According to r²SCAN+rVV10, YPt₃ (100) (Pm3̄m)/ZnS (110) (F4̄3m) has a d_min (film–substrate) of 2.30 Å and an interfacial dipole of 0.43 eV.
At the r²SCAN+rVV10 level, Pt (100) (Fm3̄m)/MgMoO₄ (110) (C2/m) shows a d_min (film–substrate) of 2.10 Å and an interfacial dipole of 1.30 eV.
According to r²SCAN+rVV10, AuSn (101̄0) (P6₃/mmc)/Cu₂HgGeS₄ (001) (I4̄2m) has a d_min (film–substrate) of 2.62 Å and an interfacial dipole of -0.04 eV.
According to r²SCAN+rVV10, C (100) (Fd3̄m)/Rb₂HgO₂ (001) (I4/mmm) has a d_min (film–substrate) of 3.20 Å.
According to r²SCAN+rVV10, YSi₂ (101̄0) (P6/mmm)/MgO (100) (Fm3̄m) has a d_min (film–substrate) of 1.81 Å and an interfacial dipole of 1.41 eV.
According to r²SCAN+rVV10, TiSi₂ (010) (Fddd)/Sb₂Te₃ (0001) (R3̄m) has a d_min (film–substrate) of 2.79 Å and an interfacial dipole of -0.09 eV.
At the r²SCAN+rVV10 level, Pnma Ni2Si(101) on Pnma GeS(100) shows a d_min (film–substrate) of 2.25 Å and an interfacial dipole of 0.74 eV.
According to r²SCAN+rVV10, P6/mmm YCu5(10-10) on Fm-3m BaO(100) has a d_min (film–substrate) of 1.95 Å and an interfacial dipole of 2.52 eV.